Simulation summary

Formula, Case, Method, Remark, Result
amorphous Al2O3 with 7.2×10¹⁴ F atoms/cm², "reaction Al* + 3 F* + Zn(C2H5)2(g) → Al vacancy + AlF2(C2H5)(g) + ZnF(C2H5)(g) at a top Al atom (originally bonded to 2 O and 2 F), cell area 1.11 nm²", ωB97M-V//r²SCAN+rVV10, "r2SCAN+rVV10 missed its lab check on which materials etch; one patch of a glass that a learned potential made; the surface is metastable, as it has a lower form", net reaction energy per atom removed 3.69 eV
SiH3 adsorbed on Si-terminated C54-TiSi2(111) precovered with 17.6 Si per nm², 1.36 nm² cell, optB88-vdW//rev-vdW-DF2, the same calculation in rev-vdW-DF2 missed its lab check on clean surfaces; the surface itself rearranges; the layer rearranges into a lower form than its reference; the layer has a lower arrangement that the search missed; the search may have missed a lower arrangement of the layer, "energy of formation from SiH4(g) and H2(g) -1.18 eV; change in adsorbate binding energy from the clean surface (positive = weakened, negative = strengthened) -0.84 eV"
"amorphous mixed oxide of indium, gallium and zinc in the atomic proportions 2:3:1", "O atom (bonded to 2 Ga and 2 Zn; 3.18 Å from the defect) at an O vacancy (charge 0; the missing O was bonded to 1 In and 2 Ga; nearest metals In at 1.4 Å, Ga at 2.0 Å, Ga at 2.5 Å, Zn at 3.5 Å and Ga at 3.5 Å)", HSE06 on r²SCAN geometries, such values missed their lab check; a learned potential made the glass, ¹⁷O quadrupole coupling constant (C_Q) -2.39 MHz
pristine Cu(111), "reaction [C2H5S]* + Ru(tmm)(CO)3 → [C2H5S]Ru(tmm)(CO)2* + CO (Ru(tmm)(CO)3 = tricarbonyl(trimethylenemethane)ruthenium) at a full inhibitor layer of ethanethiol (bound by EtSH → C2H5S* + ½ H2; 6.1 per nm²), less one molecule per cell,, supercell area of 1.48 nm²", r²SCAN+rVV10, not checked against measurements, E(adsorbed products) − E(separated reactants) 0.92 eV; reaction energy from the separated reactants to the separated products 1.02 eV
O vacancy with 2 N in place of 2 O beside it near the interface of amorphous SiO2 on amorphous InGaZnO4, 1.3 angstroms inside the InGaZnO4 (amorphous) from interface 1, DFT-HSE06, one site in one model, "spin-only total magnetic moment of the supercell, charge state -1 1 Bohr magnetons; maximum Hirshfeld spin moment on a single atom (Ga), charge state -1 0.30 Bohr magnetons"
"F atom transfer from adsorbed AlFI2 to the Al-terminated Al3Ti(110) surface, leaving AlI2*", -, rev-vdW-DF2, this method missed its lab check, forward activation barrier from the adsorbed reactant 0.52 eV; transition-state energy relative to the gas-phase reactant -1.88 eV
Si dangling bond (two Si and one O back bonds) near the interface of Al-doped HfO2/SiO2/Si(001), "d = 0.6 Å into Si, interface 1: upper Si(001)/SiO2", DFT-HSE06, one site in one model, "spin-only total magnetic moment of the supercell, charge state -1 0.00 Bohr magnetons; nearest-neighbor distance of the Si atom, to O, charge state -1 1.708 Å; partial charge of the silicon atom from intrinsic atomic orbitals, charge state -1 0.23 e"
amorphous phase of Nb2O5, one H2 molecule, transition-state theory on r²SCAN+rVV10, not checked against measurements; a learned potential made the glass; uncertain by an order of magnitude or more; a real film may be far more permeable, "log10 of the permeability coefficient in mol/(m·s·Pa) at infinite dilution and 25 °C, median over 5 simulation cells -26.7; log10 of the permeability coefficient in mol/(m·s·Pa) at infinite dilution and 200 °C, median over 5 simulation cells -21.7; log10 of the permeability coefficient in mol/(m·s·Pa) at infinite dilution and 400 °C, median over 5 simulation cells -19.1"
a (110) superlattice of rock-salt MgO and BeO, "5 and 1 cation planes in turn, stress-free", DFT-PBEsol, not checked against measurements, energy ΔE relative to a phase-separated mixture of 0.833 MgO (B1) and 0.167 BeO (B4) 167.7 meV per formula unit
CH2CH(ads) → CH2C(ads) + H(ads) on Si-terminated IrSi(011) (axes b < a < c), -, RPBE//rev-vdW-DF2, -, forward activation barrier from the adsorbed reactant 1.47 eV
surface-hydroxylated m-HfO2(-111) (2.3 OH_t and 2.3 OH_br per nm²), "N atom (bonded to 3 C; one of 2 alike) of intact adsorbed 1,3-dimethylimidazol-2-ylidene, θ = 0.76 nm⁻²", PBEsol ΔSCF on r²SCAN+rVV10 geometries, "its lab check passed, but had no case like this", BE(N 1s) relative to E_vac of the surface prior to adsorption (single-line experimental calibration) 406.37 eV
gas-phase reaction SbPh3 → SbPh2 + Ph, -, CCSD(T)//PBE0-D3(BJ), not checked against measurements, ΔH_diss(298 K) of the bond 292.4 kJ mol⁻¹